crystal, case, functional, remark, isotropic ⁵⁷Fe hyperfine coupling a [MHz], axial ⁵⁷Fe hyperfine coupling b (A∥ = a + 2b) [MHz]
monoclinic Ga2O3, "complex formed by a Zn atom occupying a Ga lattice site and a Fe atom occupying a Ga lattice site (Zn_Ga–Fe_Ga), charge +1, spin 3/2, on the Ga site with 4 O at a mean 1.84 Å and the Ga site with 6 O at a mean 2.00 Å, about C1 symmetry, nucleus: Fe with 6 O at 1.72 to 2.00 Å, part of the defect and with the most spin", r²SCAN on HSE06 geometries, "transition-metal guests' couplings missed their lab check; the ground state is unsure; the orbital term is left out, and may be large", -11.6, 0.89
rutile (TiO2), "Fe atom occupying a Ti lattice site (Fe_Ti), charge -1, spin 5/2, about D2h symmetry, nucleus: Fe with 6 O at 2.00 to 2.02 Å, part of the defect and with the most spin", DD-PBE0 on HSE06 geometries, "transition-metal guests' couplings missed their lab check; the orbital term is left out, and may be large", -18.9, -0.08